Computed values

Within RPBE+D3, rhombohedral CdCl2 (#166) is found to have a lowest ω_opt(Γ) (< 0 if imaginary) of 110.9 cm⁻¹, an average ε_∞ of 3.320, an orientationally averaged refractive index in the long-wavelength limit of 1.822 and a birefringence (n_e − n_o) of -0.176. As measured, it has a refractive index of 1.85 (at 589 nm, middle principal value).